a free-standing (001) film of 6 cation layers cut from polar orthorhombic (Pca21) HfO2 (polar axis c, 1×2 cell, with 2 × (OH⁻ added on the positive face and H⁺ added on the negative face), doped with 1 Zr for Hf per 52 Å² cell, dopants in the outermost cation layer at the polarization's negative face) was studied in r²SCAN+rVV10 (remark: this method missed its lab check), where its segregation energy from the film's middle (negative if favorable) equals -0.144 eV per Zr.